First-principles data

## tetragonal RhIn2 (space group I4/mcm, no. 140)
DFT-LDA results
remark: doubtful: it includes the strain energy of another functional's geometry
E_f: -0.4 eV/atom

## cubic Sc4Pt4BiSb3 (space group P-43m, no. 215)
SCAN results
remark: doubtful: it includes the strain energy of another functional's geometry
mixing energy relative to ScPtSb and ScPtBi in the F-43m structure: 0.740 meV atom⁻¹

## In3Al2P3As2 (space group R3m), at 1.5 GPa
HSE06 hybrid DFT results
a-axis lattice constant: 4.079 Å
unit cell dimension c: 50.12 Å
theoretical density: 4.422 g/cm³
mean nearest-neighbour (NN) spacing: 2.468 Å
shortest In–neighbor distance in the first coordination shell: 2.516 Å
longest In bond length in the first coordination shell: 2.606 Å

## InAl4P4Sb (space group R3m), +3% uniaxial strain along [11-20]
PET-OMat-S (machine-learned potential) results
cell volume per atom: 24 Å^3/atom